Computed values

* scission of surface-bound I2 to 2 surface-bound I atoms on the Al/Ir termination of IrAl(110): harmonic transition-state theory on RPBE//rev-vdW-DF2 (remark: no saddle, as the path falls straight to the products; a reactant or product has no intact minimum) log10 of the backward rate constant in s⁻¹ (300 °C, per site at unit coverages) -5.7
* surface decomposition of Ta(CH3)2Cl* to Ta(CH3)2* + Cl* on the Si termination of TaSi2(10-12): optB88-vdW//rev-vdW-DF2 (remark: the same calculation in rev-vdW-DF2 missed its lab check; the surface itself rearranges) activation barrier from the adsorbed reactant 0.65 eV
* gaseous Ir(cyclo[C(CH2CH2)CHCHCHCH])(chd), chd: 1,3-cyclohexadiene: ωB97M-V//ωB97X-D3(BJ) ground-state spin multiplicity 2
* adsorbate-free Si(001)-(2×1), reaction SiH3CH3(g) → SiH2CH3* + H* (dissociative adsorption; SiH2CH3 goes to the Ge atom and H to the Si atom) at neighbouring atoms of two dimers in one row (bare Si and bare Ge), cell cross-section 2.36 nm² parallel to the surface: RPBE//r2SCAN+rVV10 (remark: r2SCAN+rVV10 missed its lab check on barriers; a state with two lone dangling bonds may have a lower, spin-polarized form) activation barrier (from the adsorbed state) 0.59 eV, transition-state energy (relative to the separated reactants) 0.59 eV, reverse barrier 1.53 eV
* the gas-phase dissociative ionization e⁻ + BCl → B + Cl⁺ + 2 e⁻: PBE0-D3(BJ)//ωB97X-D3(BJ) (remark: not checked against measurements) thermochemical threshold energy at 0 K 18.22 eV
* initially clean Pd(111) after adsorption of 7.6 H atoms per nm², simulation cell with a 0.79 nm² cross-section parallel to the surface: RPBE//r2SCAN+rVV10 (remark: its electronic state is in doubt; r2SCAN+rVV10 missed its lab check on level shifts; r2SCAN+rVV10's magnetism here may be an artefact) work function 5.17 eV, change in work function from the unmodified surface 0.14 eV
* gaseous RuI4⁻, anion of: ruthenium tetraiodide: ωB97M-V//ωB97X-D3(BJ) (remark: a ground state's spin is unsure) ground-state spin multiplicity 6
* slab model of the orthorhombic Pca21 ZrO2 (001) surface (free-standing, 4 cation layers), polar c axis, OH⁻ groups added to the positive face and H⁺ ions to the negative face, 1 of each per 27 Å² surface cell: one-shot HSE06 on r2SCAN+rVV10 orbitals and geometries (remark: not checked against measurements; sensitive to the arrangement of H; the k-mesh can miss a band edge) electron affinity (from the bulk band edge, polarization's positive face) 2.03 eV, electron affinity (from the bulk band edge, polarization's negative face) 2.08 eV
* amorphous Si3N4 film surface with NH2 and NH site densities of 4.3 and 4.3 nm⁻², respectively, reaction [C5H7O2]* + MoO2Cl2 → Cl* + [C5H7O2]MoO2Cl at a full inhibitor layer of acetylacetone (enol) (bound by Hacac + NH2* → C5H7O2* + NH3; 3.4 per nm²), less one molecule per cell,, supercell area 1.16 nm², p_gas = 10 Pa: transition-state theory on HSE06-D3(BJ)//r2SCAN+rVV10 (remark: not checked against measurements; its edge-sharing tetrahedra may be unusually reactive; one patch of a glass that a learned potential made; the slab has a lower form; with estimated vibrations) log10 of the rate constant of the reaction from the adsorbed state in s⁻¹ (400 °C) -7.6
* tetragonal P4mm PbTiO3(001) ferroelectric capacitor with Pt(001) electrodes under short-circuit boundary conditions, 17 cation planes thick, ending in PbO, fcc Pt strained to fit the film, abrupt single-domain model, with Ca in place of all the outermost cations at its top interface: PBEsol with a finer k-mesh on r2SCAN+rVV10 geometries (remark: not checked against measurements) energy difference between the polarities (polarized up minus down) 0.81 J/m²
* initially clean Pt(110) after adsorption of 18.4 Cl atoms per nm², reaction Cl(g) → Cl(surface), simulation cell with a 0.87 nm² cross-section parallel to the surface: RPBE//r2SCAN+rVV10 (remark: r2SCAN+rVV10 missed its lab check; a rebuilt layer, which a real surface needn't reach; its electronic state is in doubt; r2SCAN+rVV10's magnetism here may be an artefact) mean reaction energy (from zero up to this coverage) -2.04 eV
* gas-phase dissociative electron attachment e⁻ + TiCp(NH2)3 → Ti(NH2)3⁻ + Cp: ωB97M-V//ωB97X-D3(BJ) (remark: not checked against measurements; a ground state's spin is unsure; spin-contaminated) thermochemical threshold energy at 0 K 3.29 eV
* gaseous ZnS, name: zinc monosulfide: ωB97X-D3(BJ) Hirshfeld charge on the Zn atom 0.47 e, Hirshfeld charge on the S atom -0.47 e
* Al2O3 [R-3c], corundum-type structure, in compression along [10-10], other stresses relaxed: RPBE true compressive stress (at 0.8% compressive strain) 3.02 GPa, true compressive stress (at 2% compressive strain) 7.79 GPa, true compressive stress (at 4% compressive strain) 16.4 GPa, true compressive stress (at 6% compressive strain) 25.9 GPa, true compressive stress (at 8% compressive strain) 36.1 GPa, true compressive stress (at 10% compressive strain) 47.2 GPa
* gas-phase negative ion formation via e⁻ + CrCl2 → CrCl⁻ + Cl: B2GP-PLYP-D3(BJ)//ωB97X-D3(BJ) (remark: not checked against measurements; a ground state's spin is unsure) thermochemical threshold energy at 0 K 2.69 eV
* gaseous bis(diethylamino)silane (SiH2(NEt2)2), C atom (bonded to 3 H and C; one of 4 alike), molecule in isolation: HSE06 ΔSCF on r2SCAN+rVV10 geometries core-level C 1s binding energy (from the vacuum level, calibrated to one measured line) 290.21 eV, core-level C 1s binding-energy shift (relative to C bonded to 4 H in gaseous CH4) -0.63 eV